Calculated properties

PBEsol predicts that Al at the Σ13 (320)[001] symmetric tilt grain boundary in fcc Cu (one solute atom per 0.69 nm²) (remark: the same calculation in r2SCAN missed its lab check) has a lowest segregation energy, referenced to a substitutional site in bulk Cu (negative values favour segregation) of -0.24 eV.